In4PAs2Sb (P3m1), neutral As-on-Sb antisite, 32-atom cell by r²SCAN+D3(BJ) → calculated occupied-unoccupied gap 0.000 eV